According to r2SCAN+D3(BJ), HfSSe (P21/m) has an average volume per atom of 23.8 Å^3/atom.
At the PBEsol level, tetragonal TiVCN (P4/mmm) shows a near-Fermi-level density of states (DOS, window half-width ≈ 0.2 eV) of 0.504 states/eV per atom and an average electron speed at the Fermi level of 4.930 10⁵ m/s.
According to PBEsol, a neutral vacant germanium site (next to 4 Si) in orthorhombic Ge<sub>3</sub>Si<sub>2</sub>C (Imm2) (30-atom host supercell) has a near-Fermi-level density of states (DOS, window half-width ≈ 0.4 eV) of 0.098 states/eV per atom.
At the PET-OMat-S (machine-learned potential) level, Ag2Cu3Cl4Br (R3m) shows a lowest optical phonon frequency at Γ (imaginary shown as negative) of 18.02 1/cm.
According to PBE, Ga substituting for Si in SiGe (P-3m1) (1 in 18) has a unit-cell parameter a of 3.951 Å, a c lattice constant of 6.559 Å, an average of the 4 shortest interatomic distances from the doping site of 2.447 Å and a volume change per atom of 0.479 %.
At the PBEsol level, a neutral vacant indium site (11-fold site) in hexagonal In<sub>2</sub>Bi (P-6m2) (27-atom host supercell) shows a near-Fermi-level density of states (DOS, window half-width ≈ 0.4 eV) of 0.486 states/eV per atom.
At the PET-MAD-S 1.6 (machine-learned potential) level, orthorhombic ordered PbS<sub>0.6</sub>Se<sub>0.4</sub> (Immm) shows an average volume per atom of 27.9 Å^3/atom.
According to HSE06@PBE, the (11-20) surface of SnSi5 (P3m1) (8.0 Å film, hydrogen-capped) has a theoretical E<sub>g</sub> (direct) of 1.796 eV.